Task: estimate the r²SCAN on r²SCAN+rVV10 geometries result for a surface O atom (bonded to H and Hf, and to Hf of the adsorbate; donating an H bond to O; 0.3 Å below the adsorbate-free surface's top heavy atom; one of 2 alike) beside reacted Hf(NEtMe)4 (turned into C12H33HfN4 (with H from the slab, on Hf and O)) on hydroxylated monoclinic HfO2(-111) slab carrying 2.3 terminal OH groups, 2.3 bridging OH groups and 2.3 H2O molecules per square nanometer of surface (0.76 nm⁻² coverage) (remark: other products may be lower).
Answer: Q_Bader of O (ground state) -1.34 e, O Bader charge (core-hole state, incl. hole charge) -0.84 e and range of initial-state O 1s core-level shifts among like atoms (max − min) 0.28 eV

Q: What does r²SCAN on r²SCAN+rVV10 geometries give for a surface O atom (bonded to H and Zn; accepting 2 H bonds from O; 0.6 Å above the adsorbate-free surface's top heavy atom) beside intact adsorbed HCOOH on hydroxyl-covered wurtzite-type ZnO(0001) bearing 5.6 bridge-bonded OH groups per square nanometer (0.92 nm⁻² coverage) (remark: the slab has an unscreened polarization field; at best metastable, as a reacted form is lower; a bond of the surface opens)?
A: The Q_Bader of O (ground state) is -1.29 e and the O Bader charge (core-hole state, incl. hole charge) is -0.78 e.

Q: What does r²SCAN on r²SCAN+rVV10 geometries give for a surface O atom (bonded to 3 La, and to Ti of the adsorbate; 1.0 Å below the adsorbate-free surface's top heavy atom) beside the adsorbed product of the step O-H* + TiCl4 → O-TiCl3* + HCl on hydroxylated (0001) surface of hexagonal La2O3 with 10.0 OH groups per nm² (0.83 nm⁻² coverage) (remark: one of several forms of this termination; the surface is metastable, as it has a lower form; the product may have lower forms; a little less sure, as it converged slowly)?
A: The O Bader charge (core-hole state, incl. hole charge) is -0.76 e.

Q: What does r²SCAN on r²SCAN+rVV10 geometries give for an O atom (in C2F3O2; bonded to C, and to Zr of the surface; one of 2 alike) of reacted CF3COOH (split into C2F3O2 (on Zr) and H (on O)) on bare monoclinic-phase ZrO2 (-111) substrate (0.75 nm⁻² coverage) (remark: other products may be lower)?
A: The Q_Bader of O (ground state) is -1.22 e, the O Bader charge (core-hole state, incl. hole charge) is -0.71 e, the increase in the adsorbate's Bader electron population with the core hole (an overestimate of the charge transfer) is 0.21 and the range of initial-state O 1s core-level shifts among like atoms (max − min) is 0.10 eV.

Q: What does r²SCAN on r²SCAN+rVV10 geometries give for a surface O atom (bonded to Si, and to Ga of the adsorbate; accepting an H bond from O; 0.4 Å below the adsorbate-free surface's top heavy atom) beside the adsorbed product of the step O-GaEt2* + O3 → O-GaEt(CH2CH2-OOOH)* (earlier: GaEt3 binds at O-H and loses Et as C2H6) on OH-terminated α-cristobalite SiO2(101) bearing 4.9 single Si–OH groups per square nanometer (0.61 nm⁻² coverage) (remark: the product may have lower forms)?
A: The Q_Bader of O (ground state) is -1.51 e and the O Bader charge (core-hole state, incl. hole charge) is -0.86 e.

Task: estimate the r²SCAN on r²SCAN+rVV10 geometries result for a surface O atom (bonded to H and 2 Al, and to W of the adsorbate; 0.1 Å above the adsorbate-free surface's top heavy atom) beside the adsorbed product of the step O-H* + O-WCl4* → (O)2WCl3* + HCl (earlier: WCl5 binds at O-H and loses Cl as HCl) on surface-hydroxylated (0001) α-Al2O3 (areal density of bridging OH = 15.3 nm⁻²) (0.73 nm⁻² coverage) (remark: the product may have lower forms).
Answer: Q_Bader of O (ground state) -1.40 e and O Bader charge (core-hole state, incl. hole charge) -0.92 e

Q: What does r²SCAN on r²SCAN+rVV10 geometries give for a surface O atom (bonded to Ti; accepting an H bond from N, accepting an H bond from O; 0.2 Å below the adsorbate-free surface's top heavy atom) beside the adsorbed product of the step (O)2Ti(NMe2)2* + H2O → (O)2Ti(NMe2)(OH)* + HNMe2 (earlier: Ti(NMe2)4 binds at O-H and loses NMe2 as HNMe2, then the grafted group loses NMe2 as HNMe2 to another O-H) on hydroxylated anatase TiO2(001), with 4.7 terminal OH per nm² (coverage 0.78 per nm²) (remark: the real surface's full reconstruction is left out; one NMe2 had taken a further hydrogen beforehand, which the equation doesn't show; the product may have lower forms)?
A: The Q_Bader of O (ground state) is -1.07 e and the O Bader charge (core-hole state, incl. hole charge) is -0.67 e.

Q: What does r²SCAN give for Ti_Ga–N_O in β-gallia (charge state 0, O site with 3 Ga neighbours at 1.84–1.94 Å and Ga site with 6 O neighbours at 1.94–2.07 Å)?
A: The mean QTAIM charge q(O) of 2 atoms 2.3 Å from the centre of the defect is -1.27 e, the mean QTAIM charge q(O) of 2 atoms 2.4 Å from the centre of the defect is -1.31 e, the mean QTAIM charge q(Ga) of 2 atoms 2.5 Å from the centre of the defect is 1.85 e, the mean QTAIM charge q(O) of 2 atoms 3.0 Å from the centre of the defect is -1.30 e, the q_Bader(O) for one atom 3.1 Å from the defect center is -1.32 e and the q_Bader(O) for one atom 3.2 Å from the defect center is -1.30 e.

Q: What does r²SCAN give for Ta_Hf–C_O in hafnium zirconate (space group No. 7) (polar orthorhombic, layer-by-layer Hf/Zr ordering on (001), defect charge +3, O site (nearest neighbors: 2 Hf at 2.04–2.13 Å, 1 Zr at 2.17 Å))?
A: The q_Bader(O) for one atom 1.6 Å from the defect center is -1.16 e, the q_Bader(O) for one atom 1.8 Å from the defect center is -1.21 e, the q_Bader(O) for one atom 2.3 Å from the defect center is -1.31 e, the q_Bader(O) for one atom 2.5 Å from the defect center is -1.32 e, the q_Bader(Hf) for one atom 2.9 Å from the defect center is 2.59 e and the q_Bader(Zr) for one atom 3.0 Å from the defect center is 2.65 e.

Task: estimate the r²SCAN on r²SCAN+rVV10 geometries result for an O atom (bonded to C, and to 3 Mo of the surface) of intact adsorbed Ru(acac)3 on bare Mo(110) (coverage 0.65 per nm²) (remark: partly dissociated, with a bond stretched by over 18%; at best metastable, as a reacted form is lower).
Answer: Q_Bader of O (ground state) -1.18 e, O Bader charge (core-hole state, incl. hole charge) -0.77 e and increase in the adsorbate's Bader electron population with the core hole (an overestimate of the charge transfer) 0.73